DFT results

4H-carborundum [P6₃mc], complex of a Si monovacancy and a N dopant on a C site, 4H polytype, charge 0, spin 3/2, on the hexagonal site of C and the quasi-cubic site of Si, about Cs symmetry, nucleus: C with 4 Si at 1.87 to 1.90 Å, 2.9 Å from the atom with the most spin, mean of 2 alike | HSE06 (remark: a state with opposed spins is lower; not HSE06's ground state) | principal ¹³C hyperfine value (smallest in size): 4.82 MHz | principal ¹³C hyperfine value (middle in size): 4.91 MHz | principal ¹³C hyperfine value (largest in size): 10.4 MHz | core-polarization part of the isotropic ¹³C hyperfine coupling: -1.82 MHz